Formula  System  Method  Remark  Thermodynamically stable charge state for all Fermi levels in the gap of amorphous InGa₃Zn₂O₈ [e]
H interstitial near the amorphous Al₂O₃/amorphous InGa₃Zn₂O₈ interface  0.6 Å into the amorphous Al2O3 from interface 1, bonded to 1 O at charge +1, bonded to 2 O at charge -1  HISS  one site in one model; shallow levels aren't counted  1
oxygen vacancy with 2 incorporated hydrogen atoms near the interface of amorphous HfO₂ on amorphous InGa₃Zn₂O₈  2.0 Å into the amorphous HfO2 from interface 1  DFT-r2SCAN  one site in one model; shallow levels aren't counted; the passivant doesn't stay bonded at the defect; includes a wider rearrangement of the stack  4